DFT results

Compound, Space group, System, Method, Remark, Result
GaC, "P6₃/mmc, hexagonal", -, PBE, doubtful, average electron speed at the Fermi level 7.142 10⁵ m/s
ordered AlAs₀.₅Sb₀.₅, "R3m, rhombohedral", -, HSE06, -, computed energy band gap 1.20 eV
MgHg₂O₃, "Cmc2₁, orthorhombic", -, MACE-MPA-0 (machine-learned potential), -, min. optical phonon freq. at Γ (imag. as negative) 23.18 cm⁻¹
NbWS2Te2, P3m1, "+1% uniaxial strain along [1-100], other dimensions held", r2SCAN, -, computed energy band gap 0.00 eV
Pb2HfRuO6, I4/m, -2.4% biaxial strain in the (110) plane, CHGNet 0.3.0 (machine-learned potential), -, ΔE vs. the undeformed cell 12.27 meV per atom; avg. in-plane stress (+ = tension) -6.759 GPa
wurtzite AlSb, -, sheared by +3% between the [112̄0] and [0001] axes, PET-MAD-S 1.6 (machine-learned potential), -, ΔE vs. the undeformed cell 1.979 meV per atom; σ_shear 0.700 GPa
ScVCu₂, "P4/mmm, tetragonal", -, PBEsol, -, density of states N(E) averaged over approximately E_F ± 0.2 eV 0.998 states/eV per atom; average electron speed at the Fermi level 2.492 10⁵ m/s; degree of spin polarisation around E_F 13.45 %; largest single-site spin moment (m_max) 1.206 μB
CaCdSSe, "Pmm2, orthorhombic", -, PET-OMat-S (machine-learned potential), -, volume per atom 30.7 Å^3/atom